DFT results

According to DFT (LDA), TiO2 in its rutile form ((110) film clamped to the lattice of RuO2, space group Cmm2, the ideal rutile cell's axes a ≤ b, single domain at 0 K and fixed strain) (remark: the same calculation in r2SCAN+rVV10 missed its lab check; the cell is polar, so this may be a frozen ferroelectric's response; undoped rutile TiO2 comes out much too soft) has a permittivity between fields of ±1 MV/cm (normal to the film) of 162, a polarization induced by 1 MV/cm (normal to the film) of 14.25 μC/cm² and an energy density stored at 1 MV/cm (normal to the film) of 7.09 J/cm³. According to DFT (PBEsol), anatase TiO2 with 1 Zn for Ti and 2 F for O in 8 formula units (lowest arrangement found, stress-free, space group P-42m, the ideal anatase cell's axes a ≤ b, single domain at 0 K and fixed strain) (remark: the same calculation in r2SCAN+rVV10 missed its lab check) has a permittivity between fields of ±1 MV/cm (along b) of 60.0, a polarization induced by 1 MV/cm (along b) of 5.22 μC/cm² and an energy density stored at 1 MV/cm (along b) of 2.55 J/cm³.